First-principles data

* HBr adsorbate on fluorinated hexagonal La₂O₃(0001), σ(F) = 15.0 nm⁻², 0.83 intact molecules per nm²: HSE06-D3//r2SCAN+rVV10 (remark: not checked against measurements; one of several forms of this termination; the surface is metastable, as it has a lower form; at best metastable, as a reacted form is lower in r2SCAN+rVV10) adsorption energy (negative if bound) -0.42 eV
* bare (1̄11) surface of monoclinic HfO₂, band of the antisymmetric Hf-O stretch of O bonded to four Hf (mixed with the antisymmetric Hf-O stretch of O bonded to three Hf; one mode per cell) at the reacting site after the step HfCl4 → HfCl3* + Cl*, computational cell 1.3 nm² in area: rev-vdW-DF2 (remark: such values missed their lab check in r2SCAN+rVV10; the product may have lower forms; less sure, as it couples to atoms that were held) harmonic wavenumber 447 cm-1
* (CH3)3CNH2 adsorbed on Ru(0001) precovered with 0.6 cymene per nm², 1.59 nm² cell, cymene: p-cymene: r2SCAN+rVV10//rev-vdW-DF2 (remark: the same calculation in rev-vdW-DF2 missed its lab check on clean surfaces; the clean surface's cell may differ in width) change in adsorption energy from the clean surface (positive if weaker) 0.20 eV
* amorphous SiO₂ with a free OH coverage of 1.4 per nm², reaction Si(acac)2* + Hacac(g) → Si(acac)3* + H* (on O) at a top Si atom (originally bonded to 4 O), periodic surface cell, 1.45 nm² in area: r2SCAN+rVV10 (remark: not checked against measurements; a state may be metastable; another Si also takes a fifth neighbour, which the equation doesn't show; crowded by its periodic images; one patch of a glass that a learned potential made; the site is in a strained three-membered ring; the surface is metastable, as it has a lower form) reaction energy of the ligand's uptake -0.59 eV